Calculated properties

Formula & Space group & Method & Remark & Formation energy from the elements [eV atom⁻¹] \\
\hline
hexagonal AlIr2SnZr2 & P-6m2, No. 187 & DFT-LDA & doubtful: it includes the strain energy of another functional's geometry & -0.71 \\
K2Cu & P6/mmm & r²SCAN+SOC & - & 0.54 \\